a-InGaZnO4 (cooling rate 3 K/ps), Zn atom (bonded to 4 O; 3.43 Å from the defect) at an O vacancy holding two H (charge +2; as one H on metal and a hydroxyl; the missing O was bonded to 2 In and 1 Zn; nearest metals In at 2.1 Å, Zn at 2.1 Å, In at 2.2 Å, Ga at 2.9 Å and Zn at 3.4 Å) by r2SCAN (remark: such values missed their lab check; a learned potential made the glass) → QCC C_Q for Zn-67 -21.9 MHz, asymmetry parameter of the nuclear quadrupole interaction 0.78